{"formula": "Cd2O5U", "sg": "C2/c, No. 15", "xc": "DFT (r2SCAN)", "electronic permittivity by r2SCAN": 4.48}
{"formula": "Cd2NbPd9", "sg": "P4/mmm, No. 123", "xc": "DFT (r2SCAN)", "formation energy [eV/atom]": -0.4}